Calculations on P42/nmc Zn3P2(101) on R-3c AlF3(0001) with r²SCAN+rVV10 yield a W_sep of 0.319 J m-2, a minimum distance across the interface d_min of 2.20 Å and an interface dipole barrier of -1.11 eV. With LDA, we obtain for the (221) surface of PaNi2OsBe2 (space group Cmmm) (no spin) a WF of 4.43 eV. Calculations on In0.3125Ga0.6875P/Zn0.75Cd0.25Se on Ge(110) with HSE06+SOC (remark: this method failed a lab check: barrier for electrons) yield a conduction band discontinuity ΔE_c (positive if higher in Zn₀.₇₅Cd₀.₂₅Se) of -0.334 eV. With HSE06+SOC, we obtain for the GaAsSb (Sb content 62.5%)/Al₀.₆₈₇₅Ga₀.₃₁₂₅As₀.₄₃₇₅Sb₀.₅₆₂₅ interface on InP(001) a conduction band discontinuity ΔE_c (positive if higher in Al₀.₆₈₇₅Ga₀.₃₁₂₅As₀.₄₃₇₅Sb₀.₅₆₂₅) of 0.471 eV, a valence band discontinuity ΔE_v (positive if higher in GaAs₀.₃₇₅Sb₀.₆₂₅) of 0.364 eV, a calculated E_g(GaAs₀.₃₇₅Sb₀.₆₂₅) of 0.648 eV and a calculated E_g(Al₀.₆₈₇₅Ga₀.₃₁₂₅As₀.₄₃₇₅Sb₀.₅₆₂₅) of 1.48 eV.